Calculated properties

| compound | case | method | remark | ⁶⁹Ga A-tensor eigenvalue of least magnitude [MHz] | intermediate-magnitude principal value of the ⁶⁹Ga hyperfine tensor [MHz] | largest-magnitude principal value of the ⁶⁹Ga hyperfine tensor [MHz] |
|---|---|---|---|---|---|---|
| GaN (gallium nitride) | Mn-Cd pair (Mn_Ga–Cd_Ga), charge +1, spin 1, about Cs symmetry, nucleus: Ga with 4 N at 1.88 to 2.05 Å, 3.26 Å from the atom with the most spin, mean of 2 alike | HSE06 | the isotropic part lacks core polarization | 23.2 | 23.4 | 28.0 |